At the r2SCAN + Boltzmann transport level, fcc Cu(111) with a single Si adatom per supercell (simulation cell covering 89 Å² of surface) (remark: this method missed its lab check) shows a diffuseness 1 - p of electron scattering (share of drift momentum lost, 0 if specular) of 0.525, an added resistivity times thickness per surface of a thick film of 6.12 μΩ cm nm, a diffuse-scattering cross-section per defect of 28.9 Å² and a rise in resistivity times thickness over the clean surface's, scaled to one defect per nm² of 3.37 μΩ cm nm.

At the PBEsol + Boltzmann transport level, CsCl-type NiAl with its (110) face coated by a thin layer of melt-quenched SiOCH (layer coverage 61 nm⁻², mean over 2 configurations, surface supercell area 93 Å²) (remark: the same calculation in r2SCAN missed its lab check on pure metals; a learned potential made the layer) shows a diffuseness 1 - p of electron scattering (share of drift momentum lost, 0 if specular) of 0.887, an added resistivity times thickness per surface of a thick film (averaged over current directions) of 12.21 μΩ cm nm, an added resistivity times thickness per surface of a thick film (current along [001]) of 8.64 μΩ cm nm and an added resistivity times thickness per surface of a thick film (current along [1-10]) of 15.80 μΩ cm nm.

According to PBEsol + Boltzmann transport, fcc Ir(111) with a single Ta adatom per supercell (simulation cell covering 102 Å² of surface) (remark: the same calculation in r2SCAN missed its lab check) has a diffuseness 1 - p of electron scattering (share of drift momentum lost, 0 if specular) of 0.732, an added resistivity times thickness per surface of a thick film of 4.30 μΩ cm nm, a diffuse-scattering cross-section per defect of 20.1 Å² and a rise in resistivity times thickness over the clean surface's, scaled to one defect per nm² of 1.18 μΩ cm nm.

At the r2SCAN + Boltzmann transport level, Al-terminated D023 Al3Zr(101) with a flat, clean surface (cut with its top layer 0.49 Å above the next (Al) layer, termination variant 1, primitive surface cell) (remark: this method missed its lab check on pure metals) shows a diffuseness 1 - p of electron scattering (share of drift momentum lost, 0 if specular) of 0.511, an added resistivity times thickness per surface of a thick film (averaged over current directions) of 24.88 μΩ cm nm, an added resistivity times thickness per surface of a thick film (current along [010]) of 5.78 μΩ cm nm, an added resistivity times thickness per surface of a thick film (current along [10-1]) of 44.22 μΩ cm nm, a diffuseness 1 - p of electron scattering (share of drift momentum lost, 0 if specular) (before relaxation) of 0.516 and an added resistivity times thickness per surface of a thick film (if it were fully diffuse) of 48.68 μΩ cm nm.

According to PBEsol + Boltzmann transport, Mo/Si-terminated A15 Mo3Si(100) with a flat, clean surface (simulation cell covering 95 Å² of surface) (remark: the same calculation in r2SCAN missed its lab check on pure metals) has a diffuseness 1 - p of electron scattering (share of drift momentum lost, 0 if specular) of 0.119, an added resistivity times thickness per surface of a thick film (averaged over current directions) of 2.37 μΩ cm nm, an added resistivity times thickness per surface of a thick film (current along the less resistive of two perpendicular surface axes) of 2.16 μΩ cm nm, an added resistivity times thickness per surface of a thick film (current along the more resistive of two perpendicular surface axes) of 2.58 μΩ cm nm, a diffuseness 1 - p of electron scattering (share of drift momentum lost, 0 if specular) (before relaxation) of 0.132 and an added resistivity times thickness per surface of a thick film (if it were fully diffuse) of 19.84 μΩ cm nm.

According to LAK + Boltzmann transport, Rh-terminated Pnma Rh2Si(001) with a flat, clean surface (termination with the outermost layer 0.66 Å above the (Si) layer beneath it, primitive surface unit cell) (remark: the same calculation in r2SCAN missed its lab check on pure metals) has a diffuseness 1 - p of electron scattering (share of drift momentum lost, 0 if specular) of 0.280, an added resistivity times thickness per surface of a thick film (averaged over current directions) of 8.35 μΩ cm nm, an added resistivity times thickness per surface of a thick film (current along [010]) of 7.98 μΩ cm nm, an added resistivity times thickness per surface of a thick film (current along [100]) of 8.74 μΩ cm nm, a diffuseness 1 - p of electron scattering (share of drift momentum lost, 0 if specular) (before relaxation) of 0.292 and an added resistivity times thickness per surface of a thick film (if it were fully diffuse) of 29.83 μΩ cm nm.

At the r2SCAN + Boltzmann transport level, fcc Rh(111) with 4.0 O atoms per nm², deposited at random and annealed (mean of 2 samples, 100 Å² surface cell) (remark: this method missed its lab check) shows a diffuseness 1 - p of electron scattering (share of drift momentum lost, 0 if specular) of 0.894 and an added resistivity times thickness per surface of a thick film of 4.64 μΩ cm nm.

According to r2SCAN + Boltzmann transport, L12 Al3Li(111) roughened by a half-monolayer strip of its own atoms between two straight steps (about 14.7 Å between adjacent steps, 166 Å² simulation cell area) (remark: this method missed its lab check on pure metals) has a diffuseness 1 - p of electron scattering (share of drift momentum lost, 0 if specular) of 0.763, an added resistivity times thickness per surface of a thick film (averaged over current directions) of 11.04 μΩ cm nm, an added resistivity times thickness per surface of a thick film (current along [10-1], parallel to the steps) of 10.41 μΩ cm nm and an added resistivity times thickness per surface of a thick film (current along [1-21], across the steps) of 11.66 μΩ cm nm.

According to PBEsol + Boltzmann transport, O-covered ScAl(110) (CsCl structure type), 7.8 O atoms nm⁻², random deposition followed by annealing (2-sample average, 128 Å² lateral cell) (remark: the same calculation in r2SCAN missed its lab check on pure metals; the bare face reconstructs in this cell) has a diffuseness 1 - p of electron scattering (share of drift momentum lost, 0 if specular) of 0.570, an added resistivity times thickness per surface of a thick film (averaged over current directions) of 21.64 μΩ cm nm, an added resistivity times thickness per surface of a thick film (current along [001]) of 21.42 μΩ cm nm and an added resistivity times thickness per surface of a thick film (current along [1-10]) of 21.87 μΩ cm nm.

At the r2SCAN + Boltzmann transport level, clean Si-terminated MoSi2(101) surface (C11b) (termination with the outermost layer 0.99 Å above the (Mo) layer beneath it, primitive surface unit cell) (remark: this method missed its lab check on pure metals) shows a diffuseness 1 - p of electron scattering (share of drift momentum lost, 0 if specular) of 0.544, an added resistivity times thickness per surface of a thick film (averaged over current directions) of 62.16 μΩ cm nm, an added resistivity times thickness per surface of a thick film (current along [010]) of 3.32 μΩ cm nm, an added resistivity times thickness per surface of a thick film (current along [10-1]) of 121.90 μΩ cm nm, a diffuseness 1 - p of electron scattering (share of drift momentum lost, 0 if specular) (before relaxation) of 0.550 and an added resistivity times thickness per surface of a thick film (if it were fully diffuse) of 114.29 μΩ cm nm.

According to r2SCAN + Boltzmann transport, fcc Rh(100) under a thin melt-quenched Rh2O3 layer (layer of 43 atoms per nm², mean of 2 samples, 116 Å² surface cell) (remark: this method missed its lab check; a learned potential made the layer) has a diffuseness 1 - p of electron scattering (share of drift momentum lost, 0 if specular) of 0.871 and an added resistivity times thickness per surface of a thick film of 5.80 μΩ cm nm.

At the r2SCAN + Boltzmann transport level, C54 TiSi2(001) with one adsorbed F atom per cell (157 Å² surface cell, with a the shortest axis and c the longest) (remark: this method missed its lab check on pure metals; the bare face reconstructs in this cell) shows a diffuseness 1 - p of electron scattering (share of drift momentum lost, 0 if specular) of 0.466, an added resistivity times thickness per surface of a thick film (averaged over current directions) of 7.65 μΩ cm nm, an added resistivity times thickness per surface of a thick film (current along [100]) of 7.61 μΩ cm nm, an added resistivity times thickness per surface of a thick film (current along [010]) of 7.70 μΩ cm nm, a diffuse-scattering cross-section per defect of 31.9 Å² and a rise in resistivity times thickness over the clean surface's, scaled to one defect per nm² of 5.25 μΩ cm nm.

At the LAK + Boltzmann transport level, hcp Ru(0001) with one adsorbed C atom per cell (101 Å² surface cell) (remark: the same calculation in r2SCAN missed its lab check) shows a diffuseness 1 - p of electron scattering (share of drift momentum lost, 0 if specular) of 0.410, an added resistivity times thickness per surface of a thick film of 2.94 μΩ cm nm, a diffuse-scattering cross-section per defect of 37.9 Å² and a rise in resistivity times thickness over the clean surface's, scaled to one defect per nm² of 2.72 μΩ cm nm.

At the LAK + Boltzmann transport level, CsCl-type RuAl with its (110) face coated by a thin layer of melt-quenched TaN (layer coverage 44 nm⁻², mean over 2 configurations, surface supercell area 101 Å²) (remark: the same calculation in r2SCAN missed its lab check on pure metals; a learned potential made the layer) shows a diffuseness 1 - p of electron scattering (share of drift momentum lost, 0 if specular) of 0.661, an added resistivity times thickness per surface of a thick film (averaged over current directions) of 7.23 μΩ cm nm, an added resistivity times thickness per surface of a thick film (current along [001]) of 3.23 μΩ cm nm and an added resistivity times thickness per surface of a thick film (current along [1-10]) of 11.24 μΩ cm nm.

According to r2SCAN + Boltzmann transport, L10 TiAl(111) roughened by 0.5 monolayer of its own atoms on random lattice sites (mean of 2 samples, 111 Å² surface cell) (remark: this method missed its lab check on pure metals; a lower electronic state was found but not used) has a diffuseness 1 - p of electron scattering (share of drift momentum lost, 0 if specular) of 0.873, an added resistivity times thickness per surface of a thick film (averaged over current directions) of 15.93 μΩ cm nm, an added resistivity times thickness per surface of a thick film (current along [1-10]) of 12.41 μΩ cm nm and an added resistivity times thickness per surface of a thick film (current along [11-2]) of 19.45 μΩ cm nm.

At the LAK + Boltzmann transport level, body-centered cubic W(110) with one adsorbed Ta atom in each surface cell (simulation cell covering 114 Å² of surface) (remark: the same calculation in r2SCAN missed its lab check) shows a diffuseness 1 - p of electron scattering (share of drift momentum lost, 0 if specular) of 0.397, an added resistivity times thickness per surface of a thick film (averaged over current directions) of 6.48 μΩ cm nm, an added resistivity times thickness per surface of a thick film (current along [001]) of 8.74 μΩ cm nm, an added resistivity times thickness per surface of a thick film (current along [1-10]) of 4.21 μΩ cm nm, a diffuse-scattering cross-section per defect of 41.9 Å² and a rise in resistivity times thickness over the clean surface's, scaled to one defect per nm² of 6.85 μΩ cm nm.

According to LAK + Boltzmann transport, Si3N4-capped fcc Rh(100) with a thin, melt-quenched cap (layer coverage 48 nm⁻², mean over 2 configurations, surface supercell area 116 Å²) (remark: the same calculation in r2SCAN missed its lab check; a learned potential made the layer) has a diffuseness 1 - p of electron scattering (share of drift momentum lost, 0 if specular) of 0.871 and an added resistivity times thickness per surface of a thick film of 5.75 μΩ cm nm.

According to r2SCAN + Boltzmann transport, Al-terminated D513 Ni2Al3(0001) with a flat, clean surface (termination with the outermost layer 1.44 Å above the (Al) layer beneath it, primitive surface unit cell) (remark: this method missed its lab check on pure metals) has a diffuseness 1 - p of electron scattering (share of drift momentum lost, 0 if specular) of 0.081, an added resistivity times thickness per surface of a thick film of 1.49 μΩ cm nm, a diffuseness 1 - p of electron scattering (share of drift momentum lost, 0 if specular) (before relaxation) of 0.078 and an added resistivity times thickness per surface of a thick film (if it were fully diffuse) of 18.36 μΩ cm nm.

According to LAK + Boltzmann transport, fcc Al(111) under a monolayer of hexagonal BN (simulation cell covering 111 Å² of surface) (remark: the same calculation in r2SCAN missed its lab check) has a diffuseness 1 - p of electron scattering (share of drift momentum lost, 0 if specular) of 0.478 and an added resistivity times thickness per surface of a thick film of 4.62 μΩ cm nm.

According to r2SCAN + Boltzmann transport, MnP-type NiSi with its (010) face coated by a thin layer of melt-quenched Al2O3 (layer coverage 48 nm⁻², mean over 2 configurations, surface supercell area 114 Å²) (remark: this method missed its lab check on pure metals; a learned potential made the layer) has a diffuseness 1 - p of electron scattering (share of drift momentum lost, 0 if specular) of 0.914, an added resistivity times thickness per surface of a thick film (averaged over current directions) of 19.82 μΩ cm nm, an added resistivity times thickness per surface of a thick film (current along [100]) of 15.65 μΩ cm nm and an added resistivity times thickness per surface of a thick film (current along [001]) of 24.00 μΩ cm nm.

At the LAK + Boltzmann transport level, Si-terminated fluorite CoSi2(111) with a flat, clean surface (cut with its top layer 0.77 Å above the next (Co) layer, 147 Å² surface cell) (remark: the same calculation in r2SCAN missed its lab check on pure metals) shows a diffuseness 1 - p of electron scattering (share of drift momentum lost, 0 if specular) of 0.298, an added resistivity times thickness per surface of a thick film of 5.68 μΩ cm nm, a diffuseness 1 - p of electron scattering (share of drift momentum lost, 0 if specular) (before relaxation) of 0.299 and an added resistivity times thickness per surface of a thick film (if it were fully diffuse) of 19.05 μΩ cm nm.

According to PBEsol + Boltzmann transport, Pd/Si-terminated Fe2P-type Pd2Si(0001) with one adsorbed Cl atom per cell (cut with its top layer 1.75 Å above the next (Pd/Si) layer, termination variant 1, 145 Å² surface cell) (remark: the same calculation in r2SCAN missed its lab check on pure metals) has a diffuseness 1 - p of electron scattering (share of drift momentum lost, 0 if specular) of 0.314, an added resistivity times thickness per surface of a thick film of 16.28 μΩ cm nm, a diffuse-scattering cross-section per defect of 36.7 Å² and a rise in resistivity times thickness over the clean surface's, scaled to one defect per nm² of 19.01 μΩ cm nm.

At the r2SCAN + Boltzmann transport level, Si-terminated fluorite NiSi2(111) under a thin melt-quenched Al2O3 layer (50 atoms/nm² layer, mean of 2 samples, as-cut d12 = 0.78 Å from top layer to next (Ni) layer, surface cell 151 Å²) (remark: this method missed its lab check on pure metals; a learned potential made the layer) shows a diffuseness 1 - p of electron scattering (share of drift momentum lost, 0 if specular) of 0.666 and an added resistivity times thickness per surface of a thick film of 20.20 μΩ cm nm.

At the r2SCAN + Boltzmann transport level, O-covered RuSi(110) (CsCl structure type), 8.3 O atoms nm⁻², random deposition followed by annealing (2-sample average, 96 Å² lateral cell) (remark: this method missed its lab check on pure metals; a wider cell would probably scatter more) shows a diffuseness 1 - p of electron scattering (share of drift momentum lost, 0 if specular) of 0.555, an added resistivity times thickness per surface of a thick film (averaged over current directions) of 18.20 μΩ cm nm, an added resistivity times thickness per surface of a thick film (current along [001]) of 15.01 μΩ cm nm and an added resistivity times thickness per surface of a thick film (current along [1-10]) of 21.51 μΩ cm nm.

At the r2SCAN + Boltzmann transport level, bcc Mo(211) under a thin melt-quenched Al2O3 layer (layer of 51 atoms per nm², mean of 2 samples, 146 Å² surface cell) (remark: this method missed its lab check; a learned potential made the layer) shows a diffuseness 1 - p of electron scattering (share of drift momentum lost, 0 if specular) of 0.728, an added resistivity times thickness per surface of a thick film (averaged over current directions) of 8.35 μΩ cm nm, an added resistivity times thickness per surface of a thick film (current along [1-1-1]) of 7.40 μΩ cm nm and an added resistivity times thickness per surface of a thick film (current along [01-1]) of 9.30 μΩ cm nm.

According to LAK + Boltzmann transport, Al2O3-capped fcc Rh(110) with a thin, melt-quenched cap (layer coverage 49 nm⁻², mean over 2 configurations, surface supercell area 123 Å²) (remark: the same calculation in r2SCAN missed its lab check; a learned potential made the layer) has a diffuseness 1 - p of electron scattering (share of drift momentum lost, 0 if specular) of 0.756, an added resistivity times thickness per surface of a thick film (averaged over current directions) of 4.49 μΩ cm nm, an added resistivity times thickness per surface of a thick film (current along [1-10]) of 3.52 μΩ cm nm and an added resistivity times thickness per surface of a thick film (current along [001]) of 5.47 μΩ cm nm.

At the r2SCAN + Boltzmann transport level, Si-terminated fluorite NiSi2(111) under a thin melt-quenched Ta layer (26 atoms/nm² layer, mean of 2 samples, as-cut d12 = 0.78 Å from top layer to next (Ni) layer, surface cell 151 Å²) (remark: this method missed its lab check on pure metals; a learned potential made the layer; so thin a layer can crystallize, which makes the result depend on the cell) shows a diffuseness 1 - p of electron scattering (share of drift momentum lost, 0 if specular) of 0.764 and an added resistivity times thickness per surface of a thick film of 23.17 μΩ cm nm.

At the PBEsol + Boltzmann transport level, body-centered cubic Mo(100) with one adsorbed S atom in each surface cell (simulation cell covering 159 Å² of surface) (remark: the same calculation in r2SCAN missed its lab check; the bare face reconstructs in this cell) shows a diffuseness 1 - p of electron scattering (share of drift momentum lost, 0 if specular) of 0.708, an added resistivity times thickness per surface of a thick film of 8.68 μΩ cm nm, a diffuse-scattering cross-section per defect of 13.7 Å² and a rise in resistivity times thickness over the clean surface's, scaled to one defect per nm² of 1.68 μΩ cm nm.

According to r2SCAN + Boltzmann transport, Cl-covered RuAl(110) (CsCl structure type), 4.0 Cl atoms nm⁻², random deposition followed by annealing (2-sample average, 101 Å² lateral cell) (remark: this method missed its lab check on pure metals) has a diffuseness 1 - p of electron scattering (share of drift momentum lost, 0 if specular) of 0.599, an added resistivity times thickness per surface of a thick film (averaged over current directions) of 6.54 μΩ cm nm, an added resistivity times thickness per surface of a thick film (current along [001]) of 3.34 μΩ cm nm and an added resistivity times thickness per surface of a thick film (current along [1-10]) of 9.73 μΩ cm nm.

According to LAK + Boltzmann transport, Si-terminated fluorite CoSi2(111) under a thin melt-quenched Si3N4 layer (layer of 48 atoms per nm², mean of 2 samples, cut with its top layer 0.77 Å above the next (Co) layer, 147 Å² surface cell) (remark: the same calculation in r2SCAN missed its lab check on pure metals; a learned potential made the layer) has a diffuseness 1 - p of electron scattering (share of drift momentum lost, 0 if specular) of 0.800 and an added resistivity times thickness per surface of a thick film of 15.24 μΩ cm nm.

According to PBEsol + Boltzmann transport, Si3N4-capped fcc Al(111) with a thin, melt-quenched cap (layer coverage 51 nm⁻², mean over 2 configurations, surface supercell area 111 Å²) (remark: the same calculation in r2SCAN missed its lab check; a learned potential made the layer) has a diffuseness 1 - p of electron scattering (share of drift momentum lost, 0 if specular) of 0.917 and an added resistivity times thickness per surface of a thick film of 8.18 μΩ cm nm.

According to PBEsol + Boltzmann transport, Ni/Si-terminated L12 Ni3Si(100) with a flat, clean surface ((1×1) slab) (remark: the same calculation in r2SCAN missed its lab check on pure metals) has a diffuseness 1 - p of electron scattering (share of drift momentum lost, 0 if specular) of 0.014, an added resistivity times thickness per surface of a thick film of 0.51 μΩ cm nm, a diffuseness 1 - p of electron scattering (share of drift momentum lost, 0 if specular) (before relaxation) of 0.009 and an added resistivity times thickness per surface of a thick film (if it were fully diffuse) of 35.36 μΩ cm nm.